First-principles data

DFT-r2SCAN run on BaNiCu (P-6m2) finished: ρλ perpendicular to the c-axis = 13.61 10⁻¹⁶ Ω m², ρ × λ parallel to the c axis = 42.05 10⁻¹⁶ Ω m²
DFT-PBEsol run on Zn2HgAsI3 (Pm) finished: E_form = -0.46 eV per atom
r2SCAN+D3(BJ) run on Zr3S4Te2 (No. 156) finished: unit-cell parameter a = 3.763 Å, c lattice constant = 18.61 Å, D_calc = 4.783 g/cc, average distance from each atom to its closest neighbor = 2.637 Å, minimum first-shell distance around Te = 2.903 Å, maximum first-shell Te–neighbour separation r_max = 2.906 Å
DFT-HSE06 run on ordered PbGe0.75Sn0.25 (No. 8) finished: calculated E_g = 0.00 eV
PET-OMAD-S (machine-learned potential) run on RbMgInCl6 (No. 149) finished: polycrystalline shear modulus in the Voigt-Reuss-Hill approximation = 6.54 GPa, VRH-averaged elastic modulus E = 17.22 GPa, C11 = 35.77 GPa, C12 = 15.77 GPa, C13 = 11.85 GPa, C33 = 13.29 GPa
DFT-HSE06 run on CaO2 (Cmcm) finished: calculated E_g = 4.47 eV
GAM run on In3AlAs2Sb2 (No. 156), ε_[0001] = -1%, uniaxial finished: E_strain = 0.850 meV atom⁻¹, longitudinal stress in uniaxial tension (+) or compression (−) = -0.789 GPa
DFT-PBEsol run on wurtzite cadmium(II) selenide (remark: without LO-TO splitting) finished: highest Γ-point phonon frequency = 184 cm⁻¹
PET-OMAD-S (machine-learned potential) run on SrGaSn3 (I4mm) (remark: doubtful: this method may have relaxed the cell to another structure than the given one; without LO-TO splitting) finished: highest Γ-point phonon frequency = 182 cm⁻¹
SCAN+rVV10 run on CuInZrSe3 (P21/m) finished: E_form = -0.91 eV per atom
PET-OMAD-S (machine-learned potential) run on Hf2PdTe6 (No. 148) finished: Debye temperature from elastic constants = 131.5 K
DFT-r2SCAN run on Re2CoZn (No. 99), lattice fixed to that of Mn2CoZn finished: average distance from each atom to its closest neighbor = 2.535 Å, first-shell ⟨d⟩ at the Re site = 2.726 Å